Computed values

PBEsol gives YPt<sub>5</sub>AlGa in Fmm2, no. 42 a theoretical electronic band gap of 0.00 eV.
HISS predicts that a (100) slab of WPt<sub>5</sub> in Cmmm, no. 65 (7.8 Å thick layer) has a theoretical electronic band gap of 0.00 eV.
PBEsol predicts that the (010) surface of MgCdSSe in Cm (6.3 Å film) has a theoretical electronic band gap of 2.35 eV.
r2SCANh predicts that LiCuAl<sub>2</sub>Se<sub>4</sub> in I-42m, no. 121 has a theoretical electronic band gap of 2.56 eV.
PBEsol gives a (10-10) slab of Mg<sub>3</sub>Y<sub>3</sub>PtSi<sub>2</sub> in P-62m, no. 189 (12.4 Å thick layer) a theoretical electronic band gap of 0.00 eV.
B3LYP predicts that Fr<sub>4</sub>HgP<sub>2</sub> in C2/m, no. 12 has a theoretical electronic band gap of 1.21 eV.
r2SCAN gives IrCo<sub>3</sub>Si<sub>2</sub> in Pmc2<sub>1</sub>, no. 26 a theoretical electronic band gap of 0.00 eV.
HSE06 predicts that a (110) slab of Ti<sub>4</sub>WRu<sub>3</sub> in P4/mmm, no. 123 (4.3 Å thick layer) has a theoretical electronic band gap of 0.00 eV.